formula, symmetry, method, result
Na2PdCl4, P4/ncc, r2SCAN, Pd 4d orbital occupancy per atom 8.8; Pd 4d-band center vs. VBM (occupied states) -1.72 eV; Cl 3p orbital occupancy per atom 5.5; Cl 3p-band center vs. VBM (occupied states) -2.64 eV
Ba6RhAg2Au, P2_1/c, r2SCAN, Au 5d orbital occupancy per atom 9.8; occupied Au 5d band center relative to the Fermi level -4.79 eV
C10H6CrO5, P-1, r²SCAN+rVV10, Cr 3d orbital occupancy per atom 5.2; Cr 3d-band center vs. VBM (occupied states) -1.32 eV; H 1s orbital occupancy per atom 0.6; H 1s-band center vs. VBM (occupied states) -6.78 eV; C 2p orbital occupancy per atom 2.5; C 2p-band center vs. VBM (occupied states) -5.64 eV
orthorhombic BeSiN2, Pna2_1, r2SCAN, Si 3p orbital occupancy per atom 1.1; Si 3p-band center vs. VBM (occupied states) -4.16 eV; N 2p orbital occupancy per atom 4.4; N 2p-band center vs. VBM (occupied states) -2.90 eV
NbAuZnGa, Pmmm, r2SCAN, Nb 4d orbital occupancy per atom 4.7; occupied Nb 4d band center relative to the Fermi level -2.08 eV; Au 5d orbital occupancy per atom 9.6; occupied Au 5d band center relative to the Fermi level -5.06 eV; Zn 3d orbital occupancy per atom 9.9; occupied Zn 3d band center relative to the Fermi level -7.42 eV
CuHBS3O12, P-1, r²SCAN+U, Cu 3d orbital occupancy per atom 9.1; Cu 3d-band center vs. VBM (occupied states) -3.11 eV; H 1s orbital occupancy per atom 0.4; H 1s-band center vs. VBM (occupied states) -8.62 eV; B 2p orbital occupancy per atom 1.1; B 2p-band center vs. VBM (occupied states) -7.92 eV
ZrNbAl2, Pnma, r2SCAN, Zr 4d orbital occupancy per atom 3.1; occupied Zr 4d band center relative to the Fermi level -1.64 eV; Nb 4d orbital occupancy per atom 4.3; occupied Nb 4d band center relative to the Fermi level -1.49 eV; Al 3p orbital occupancy per atom 2.2; occupied Al 3p band center relative to the Fermi level -2.72 eV
Mg5In2Ga, I4/mmm, r2SCAN, In 5s orbital occupancy per atom 1.4; occupied In 5s band center relative to the Fermi level -5.51 eV; In 5p orbital occupancy per atom 2.8; occupied In 5p band center relative to the Fermi level -3.12 eV; Ga 4s orbital occupancy per atom 1.7; occupied Ga 4s band center relative to the Fermi level -6.14 eV
HfV3Ga2N2, P3m1, r2SCAN, Ga 4p orbital occupancy per atom 2.3; occupied Ga 4p band center relative to the Fermi level -3.26 eV; N 2p orbital occupancy per atom 4.1; occupied N 2p band center relative to the Fermi level -6.18 eV
RhCu5Au2, I4/mmm, r2SCAN, Rh 4d orbital occupancy per atom 8.7; occupied Rh 4d band center relative to the Fermi level -2.20 eV; Cu 3d orbital occupancy per atom 9.8; occupied Cu 3d band center relative to the Fermi level -2.65 eV; Au 5d orbital occupancy per atom 9.7; occupied Au 5d band center relative to the Fermi level -4.99 eV
C6H4BO2Cl, C2/c, r²SCAN+rVV10, O 2p orbital occupancy per atom 4.6; O 2p-band center vs. VBM (occupied states) -5.69 eV; Cl 3p orbital occupancy per atom 5.2; Cl 3p-band center vs. VBM (occupied states) -3.90 eV
Hf4Ir3Zn, I4/mmm, r2SCAN, Hf 5d orbital occupancy per atom 3.1; occupied Hf 5d band center relative to the Fermi level -3.26 eV; Ir 5d orbital occupancy per atom 8.0; occupied Ir 5d band center relative to the Fermi level -3.51 eV; Zn 3d orbital occupancy per atom 9.9; occupied Zn 3d band center relative to the Fermi level -7.93 eV
V(C4O4)(OH)·3H2O, P-1, r²SCAN+U+rVV10, O 2p orbital occupancy per atom 4.9; O 2p-band center vs. VBM (occupied states) -5.10 eV
Ag5Al4, I4/mmm, r2SCAN, Ag 4d orbital occupancy per atom 9.8; occupied Ag 4d band center relative to the Fermi level -5.82 eV; Al 3p orbital occupancy per atom 2.5; occupied Al 3p band center relative to the Fermi level -4.15 eV
Pd6Au5S, Immm, r2SCAN, Pd 4d orbital occupancy per atom 9.3; occupied Pd 4d band center relative to the Fermi level -2.53 eV; Au 5d orbital occupancy per atom 9.7; occupied Au 5d band center relative to the Fermi level -3.97 eV; S 3p orbital occupancy per atom 4.2; occupied S 3p band center relative to the Fermi level -5.98 eV
Sr2Ir3O9, I23, r2SCAN, Ir 5d orbital occupancy per atom 6.5; occupied Ir 5d band center relative to the Fermi level -4.65 eV; O 2p orbital occupancy per atom 4.9; occupied O 2p band center relative to the Fermi level -4.14 eV
Fe15Ir, Pm-3m, r2SCAN, Fe 3d orbital occupancy per atom 6.7; occupied Fe 3d band center relative to the Fermi level -2.37 eV; Ir 5d orbital occupancy per atom 8.1; occupied Ir 5d band center relative to the Fermi level -3.37 eV
Sr2Ir3InSn4, P-4m2, r2SCAN, Ir 5d orbital occupancy per atom 8.3; occupied Ir 5d band center relative to the Fermi level -2.29 eV; In 5s orbital occupancy per atom 1.1; occupied In 5s band center relative to the Fermi level -6.50 eV; In 5p orbital occupancy per atom 2.3; occupied In 5p band center relative to the Fermi level -3.87 eV
CH4LiO3P, P2_1/c, r²SCAN+rVV10, O 2p orbital occupancy per atom 5.1; O 2p-band center vs. VBM (occupied states) -2.28 eV
TiV2Sn, Ama2, r2SCAN, Sn 5p orbital occupancy per atom 3.3; occupied Sn 5p band center relative to the Fermi level -3.38 eV
ordered NiSb1.5As0.5, Pm, r2SCAN, Ni 3d orbital occupancy per atom 8.8; occupied Ni 3d band center relative to the Fermi level -2.57 eV; Sb 5s orbital occupancy per atom 1.7; occupied Sb 5s band center relative to the Fermi level -9.54 eV; Sb 5p orbital occupancy per atom 3.3; occupied Sb 5p band center relative to the Fermi level -3.51 eV
KBiGe2Cl8, P-1, r²SCAN+rVV10, K 3p orbital occupancy per atom 6.0; K 3p-band center vs. VBM (occupied states) -12.08 eV; Bi 6s orbital occupancy per atom 2.0; Bi 6s-band center vs. VBM (occupied states) -9.59 eV; Bi 6p orbital occupancy per atom 1.8; Ge 4s orbital occupancy per atom 1.9
Sc2VC3, Pbam, r2SCAN, Sc 3d orbital occupancy per atom 1.8; occupied Sc 3d band center relative to the Fermi level -2.99 eV; V 3d orbital occupancy per atom 3.8; occupied V 3d band center relative to the Fermi level -2.81 eV; C 2p orbital occupancy per atom 3.3; occupied C 2p band center relative to the Fermi level -3.78 eV
CaCuO2, P4/mmm, r2SCAN, Cu 3d orbital occupancy per atom 9.3; Cu 3d-band center vs. VBM (occupied states) -3.04 eV; O 2p orbital occupancy per atom 5.3; O 2p-band center vs. VBM (occupied states) -3.24 eV
Ti5Mn4In, P4/mmm, r2SCAN, In 5p orbital occupancy per atom 2.5; occupied In 5p band center relative to the Fermi level -3.20 eV
Rb2LiLuSb2, Ibam, r²SCAN+rVV10, Rb 4p orbital occupancy per atom 6.0; Rb 4p-band center vs. VBM (occupied states) -11.92 eV; Lu 5d orbital occupancy per atom 2.0; Lu 4f orbital occupancy per atom 14; Lu 4f-band center vs. VBM (occupied states) -4.88 eV; Sb 5s orbital occupancy per atom 1.6
Zr2RuIr3Si4, P-4m2, r2SCAN, Zr 4d orbital occupancy per atom 2.9; occupied Zr 4d band center relative to the Fermi level -2.43 eV; Ru 4d orbital occupancy per atom 7.6; occupied Ru 4d band center relative to the Fermi level -2.69 eV; Ir 5d orbital occupancy per atom 8.1; occupied Ir 5d band center relative to the Fermi level -3.76 eV
Mg6GaBi3, Pbam, r²SCAN+rVV10, Bi 6p orbital occupancy per atom 4.7; occupied Bi 6p band center relative to the Fermi level -2.79 eV
ScRu2Sn, P4/mmm, r2SCAN, Sc 3d orbital occupancy per atom 1.8; occupied Sc 3d band center relative to the Fermi level -2.20 eV; Ru 4d orbital occupancy per atom 7.6; occupied Ru 4d band center relative to the Fermi level -1.88 eV; Sn 5s orbital occupancy per atom 1.2; occupied Sn 5s band center relative to the Fermi level -8.38 eV
CaInGaSn, Pmmm, r2SCAN, Ga 4p orbital occupancy per atom 2.1; occupied Ga 4p band center relative to the Fermi level -2.66 eV; Sn 5s orbital occupancy per atom 1.5; occupied Sn 5s band center relative to the Fermi level -6.94 eV; Sn 5p orbital occupancy per atom 2.8; occupied Sn 5p band center relative to the Fermi level -2.56 eV
Li2BeI4, I-42m, r²SCAN+rVV10, I 5p orbital occupancy per atom 5.4; I 5p-band center vs. VBM (occupied states) -1.24 eV
LaPt6B2, P6/mmm, r2SCAN, La 5d orbital occupancy per atom 2.0; occupied La 5d band center relative to the Fermi level -3.57 eV; La 4f orbital occupancy per atom 0.2; occupied La 4f band center relative to the Fermi level -2.76 eV; Pt 5d orbital occupancy per atom 8.9; occupied Pt 5d band center relative to the Fermi level -3.75 eV